Calculated properties

reduced-density amorphous InGaZnO4 (ρ = 4.75 g cm⁻³), Zn atom (bonded to 4 O; 2.61 Å from the defect) at interstitial H (charge +1; as a hydroxyl; nearest metals Zn at 2.5 Å, In at 2.6 Å, Ga at 2.6 Å, Zn at 2.6 Å and Zn at 2.8 Å) | LAK on r2SCAN geometries (remark: such values missed their lab check; a learned potential made the glass; includes a lasting rearrangement of the glass) | ⁶⁷Zn NMR quadrupolar coupling parameter C_Q: 24.0 MHz
non-crystalline In-Zn oxide of metal composition In:Zn = 1:5, Zn atom (bonded to 4 O; 3.44 Å from the defect) at interstitial H (charge -1; as H on metal; nearest metals Zn at 1.6 Å, Zn at 1.7 Å, Zn at 2.7 Å, Zn at 2.7 Å and Zn at 2.8 Å) | LAK on r2SCAN geometries (remark: such values missed their lab check; a learned potential made the glass; usually not the lowest form at this charge) | ⁶⁷Zn NMR quadrupolar coupling parameter C_Q: 26.9 MHz